Computed values

formula	system	functional	remark	result
elementary step CH2CHC* + * → CHCHC* + H* on Mo(110)	-	r2SCAN+rVV10//rev-vdW-DF2	the same calculation in rev-vdW-DF2 missed its lab check	energy barrier for the surface reaction from the adsorbed initial state 0.44 eV
elementary step NiCl2* + * → NiCl* + Cl* on NiSi2(111) with Si termination	-	optB88-vdW//rev-vdW-DF2	the same calculation in rev-vdW-DF2 missed its lab check; it probably has a faster way to split	energy barrier for the surface reaction from the adsorbed initial state 0.08 eV; transition-state energy relative to the gas-phase reactant -3.09 eV
the reaction CH2C(CH)NCH* → CHC(CH)NCH* + H* on Si-terminated CoSi2(111)	-	rev-vdW-DF2	this method missed its lab check	energy barrier for the surface reaction from the adsorbed initial state 0.92 eV
elementary step *Al(N(CH3)2)Br2 → *Al(N(CH3)2)Br + *Br on Al3Sc(111) (Al/Sc-terminated)	-	optB88-vdW//rev-vdW-DF2	the same calculation in rev-vdW-DF2 missed its lab check	energy barrier for the surface reaction from the adsorbed initial state 0.08 eV; transition-state energy relative to the gas-phase reactant -2.07 eV
the reaction CH4* → CH3* + H* on Al-terminated Al3Ta(110)	-	r2SCAN+rVV10//rev-vdW-DF2	the same calculation in rev-vdW-DF2 missed its lab check	energy barrier for the surface reaction from the adsorbed initial state 1.75 eV; transition-state energy relative to the gas-phase reactant 1.61 eV
elementary step SiClF* + * → SiCl* + F* on NbSi2(10-12) with Si termination	-	r2SCAN+rVV10//rev-vdW-DF2	the same calculation in rev-vdW-DF2 missed its lab check; the surface itself rearranges	energy barrier for the surface reaction from the adsorbed initial state 0.51 eV
the reaction RuH(PF3)4* → Ru(PF3)4* + H* on Al-terminated RuAl(100)	-	r2SCAN+rVV10//rev-vdW-DF2	the same calculation in rev-vdW-DF2 missed its lab check; only an estimate, as no saddle converged	energy barrier for the surface reaction from the adsorbed initial state 0.53 eV
reaction Ir(MeCp)(chd)* → Ir(cyclo[CH2CHCHCHCHCH])(MeCp)* + H* on Ir(111)	chd: 1,3-cyclohexadiene	optB88-vdW//rev-vdW-DF2	the same calculation in rev-vdW-DF2 missed its lab check	energy barrier for the surface reaction from the adsorbed initial state 0.49 eV; transition-state energy relative to the gas-phase reactant -0.78 eV